Within PBEsol, elpasolite YNaCs$_2$Br$_6$ ((001) biaxial strain, ε = +1.6%) is found to have an energy relative to the unstrained structure of 1.962 meV atom⁻¹ and an average in-plane normal stress (+ tensile, − compressive) of 0.587 GPa.